DFT-r2SCAN gives migration of the Hf_La–V_La pair in A-La2O3 (path: the lowest for long-range travel within one plane, charge -2) (remark: a rival form or path lies close; not checked against measurements) a migration volume (positive if pressure raises the barrier) of 15.5 Å^3, a dE_m/dε for in-plane biaxial strain, (001) plane (ε > 0 in tension) of -178 meV/%, a smallest signed change in migration barrier per unit tensile strain over all orientations, uniaxial stress along [100] of -138 meV/% and a maximum strain derivative of the migration barrier over orientations, uniaxial stress along [100] (tensile strain positive) of 143 meV/%.
transition-state theory on r²SCAN+rVV10 predicts that the reaction Ru(chd)(CO)3 → Ru(chd)(CO)2* + CO* (Ru(chd)(CO)3 = tricarbonyl(1,3-cyclohexadiene)ruthenium) at a full inhibitor layer of acetic acid (bound by AcOH → C2H3O2* + ½ H2; 7.6 per nm²) on bare Ru(0001) surface (lateral cell area 1.57 nm², under 10 Pa of gas) (remark: not checked against measurements; a surface atom is drawn up, over an unknown barrier; from a constrained structure, not a true saddle; the final products' energy is unknown; the inhibitors move aside, over an unknown barrier; the top may be a constrained point on the way into the layer; with estimated vibrations) has a log10 of the net rate per site in s⁻¹ at 150 °C, ignoring competing reactions of -49.5, a log10 of the net rate per site in s⁻¹ at 250 °C, ignoring competing reactions of -40.8 and a log10 of the net rate per site in s⁻¹ at 350 °C, ignoring competing reactions of -34.9.
PBE0-D3(BJ) gives the gas-phase reaction Mo(cod)(CO)4 → Mo(CO)4 + cod (cod: 1,5-cyclooctadiene) (remark: not checked against measurements) a reaction enthalpy for bond cleavage at 298 K of 224.6 kJ/mol and a reaction entropy at 298 K and 1 bar of 209 J/(mol K).
r²SCAN with a full core hole predicts that an O atom (neighbours In at 2.13 Å (which has 5 O), In at 2.15 Å (6 O), In at 2.51 Å (6 O), In at 2.54 Å (6 O); 1.97 Å from the defect) at an O vacancy (charge +2; the missing O was bonded to 4 In; nearest metals In at 2.0 Å, In at 2.4 Å, In at 2.5 Å, In at 2.7 Å and In at 3.2 Å) in a-In2O3 (broadened by 1 eV, energy scale aligned to the experimental peak of ZnO) (remark: not checked against measurements; a learned potential made the glass; includes a lasting rearrangement of the glass) has a cross section at the 1st of 3 maxima in the O K-edge NEXAFS spectrum of 1.37 Mb, a σ_peak (O K-edge, 2nd of 3 peaks) of 0.69 Mb and a σ_peak (O K-edge XAS, peak 3 of 3) of 0.48 Mb.
r²SCAN+rVV10 gives MoO2Cl2 adsorbed on a full inhibitor layer of acetylacetone (enol) (bound by Hacac → C5H7O2* + ½ H2; 2.7 per nm²) on bare Co(0001) surface (1.47 nm² supercell) (remark: not checked against measurements; the adsorbed precursor is ionized, so this holds only at about one per cell) an adsorption energy for molecular (undissociated) adsorption, negative if favourable of -0.73 eV.
transition-state theory on rev-vdW-DF2//r²SCAN+rVV10 predicts that the reaction Hf(NMe2)4 → Hf(NMe2)3* + NMe2* (Hf(NMe2)4 = tetrakis(dimethylamido)hafnium) at a full inhibitor layer of methanesulfonic acid (bound by MeSO3H → CH3SO3* + ½ H2; 6.1 per nm²) on bare W(110) surface (lateral cell area 1.48 nm², under 10 Pa of gas) (remark: not checked against measurements; an inhibitor lifts off the surface, over an unknown barrier; from a constrained structure, not a true saddle; includes a rearrangement of the surface; the inhibitors move aside, over an unknown barrier; with estimated vibrations) has a log10 of the forward rate constant from the adsorbed state (s⁻¹) at 250 °C of -29.4.
DFT-r2SCAN predicts that an O atom (bonded to 3 In and 1 Zn; 3.08 Å from the defect) at an O vacancy holding two H (charge 0; as two H on metals; the missing O was bonded to 1 In and 3 Zn; nearest metals Zn at 1.9 Å, Zn at 2.1 Å, In at 2.1 Å, Zn at 2.8 Å and Zn at 3.3 Å) in amorphous In-Ga-Zn-O (In:Ga:Zn = 3:1:1) (remark: such values missed their lab check; a learned potential made the glass) has a C_Q(¹⁷O) of -2.23 MHz and an electric field gradient asymmetry parameter of 0.53.
r²SCAN+rVV10 gives the band of the antisymmetric C-H stretch of CH3 bonded to C (2 modes per cell) at the reacting site after the step N-H* + Si(nPr)Cl3 → N-Si(nPr)Cl2* + HCl on β-Si3N4(0001) functionalized with NH2 at 6.0/nm² and NH at 6.0/nm² (cell area 1.5 nm²) (remark: such values missed their lab check in r2SCAN+rVV10; the product may have lower forms) an ω_harm (lowest mode of the band) of 3081 cm^-1, a highest harmonic normal-mode frequency within the band of 3091 cm^-1, a harmonic wavenumber for polarization perpendicular to the surface of 3089 cm^-1 and a harmonic frequency for in-plane polarization of 3084 cm^-1.